Sn4Ge4Se3STe4 (Cm)
functional: rev-vdW-DF2
E_mix (ref. SnGeSTe and SnGeSeTe, both Pm): 2.361 meV/atom

Sn2Ge2SeSTe2 (No. 6)
functional: hybrid DFT (HSE06)
remark: doubtful: it includes the strain energy of another functional's geometry
E_mix (ref. SnGeSTe and SnGeSeTe, both Pm): 4.913 meV/atom